DFT results

Formula  Method  Remark  p-SBH [eV]
largely disordered Zr3Al on amorphous HfO2 with 7 O/nm² between them  r2SCAN with HSE06 band edges  a learned potential made the glass; doubtful  4.486
crystalline Ir3Hf/a-ZrO2, with 2 O/nm² at the interface  r2SCAN with HSE06 band edges  a learned potential made the glass; doubtful  3.25